Calculated properties

Q: What does r2SCAN+rVV10 give for the reaction O-H* + HfCpCl3 → O-HfCl3* + CpH (HfCpCl3 = trichloro(cyclopentadienyl)hafnium) at a full inhibitor layer of (dimethylamino)trimethylsilane (bound by SiMe3(NMe2) + H* → SiC3H9* + C2H7N; 2.8 per nm²) on amorphous SiO2 with 4.1 OH per nm² (1.45 nm² cell) (remark: one patch of a glass that a learned potential made; the slab has a lower form)?
A: The Bader charge of the reacting O atom at the transition state is -1.46 e, the Bader charge of the reacting H atom at the transition state is 0.35 e, the Bader charge of the reacting Hf atom at the transition state is 2.45 e and the Bader charge of the reacting C atom at the transition state is -0.28 e.